Calculations on the aqueous cleavage of the Si-Si bond of SiH2(OH)-SiF3 (a cluster model of silicon) by water (3 further explicit waters, in pure water, an alternative to the lowest path found, associative path) with ωB97M-V/SMD//B3LYP-D4 (remark: this method missed its lab check; the vibrations don't confirm a saddle) yield a free energy of activation ΔG_act (25 °C, max. rise from reactants or any prior minimum) of 53.9 kJ/mol. Calculations on the aqueous oxidation of the Ge-Si bond of GeH-Si at a corner of a ten-atom cage cut from silicon and capped with H, as on a (111) face, with Si elsewhere (a cluster model of SiGe) by peracetic acid (3 further explicit waters, etchant at 1 mol/L, an alternative to the lowest path found, one-step oxidation) with ωB97M-V/C-PCM//B3LYP-D4 (remark: this method missed its lab check; ωB97M-V's barriers for Ge and SiGe are far above those from measured etch rates) yield a free energy of activation ΔG_act (25 °C, max. rise from reactants or any prior minimum) of 137.7 kJ/mol.